* Mo$_{4}$Te$_{3}$ [P4/nmm]: r2SCAN+rVV10 formation energy per atom 0.10 eV atom⁻¹
* SrTe$_{2}$Zn [P2$_{1}$/m]: DFT (r2SCAN) magnetic moment 0.00 μB/atom
* SbAsS3 [Pnma], (102) surface: r2SCAN+rVV10 E$_{surf}$ 0.26 J m⁻²
* Cr3Mn2 [I4/mmm], (112) surface: r2SCAN+rVV10 E$_{surf}$ 2.63 J m⁻²
* AlMn$_{9}$Nb$_{3}$Sc$_{2}$ [C2], (100) facet: DFT (r2SCAN) E$_{surf}$ 1.83 J m⁻²
* RuSbS [P21/c]: r2SCAN+rVV10 cell volume per atom 18.3 Å^3/atom
* AlBeNO [P6$_{3}$mc]: DFT (r2SCAN) magnetic moment 0.00 μB/atom
* AuBiO$_{6}$Sc$_{2}$ [Cmmm]: r2SCAN+rVV10 theoretical electronic band gap 1.41 eV
* GaScSeTe$_{2}$ [Pnma]: r2SCAN+rVV10 volumetric mass density 5.20 g/cm3, energy above the convex hull of competing phases 22 meV/atom, cohesion energy 4.06 eV atom⁻¹
* B$_{2}$Ba$_{2}$F$_{14}$Si [P1]: DFT (r2SCAN) compression modulus 44 GPa
* potassium cyanide [C2/m]: an optimally tuned hybrid (PBE-based) theoretical difference between the minimum direct gap and the fundamental gap with the optimally tuned hybrid functional 0.01 eV, tuned percentage of short-range HF exchange 40.5 %, spread of the Wannier function used for tuning 4.73 Å²
* Fe$_{3}$Ni$_{3}$Sb$_{4}$ [C2/m]: r2SCAN+rVV10 volumetric mass density 8.64 g/cm3, energy above the convex hull of competing phases 34 meV/atom, cohesion energy 4.21 eV atom⁻¹, N(E$_{F}$) 0.46 per eV per atom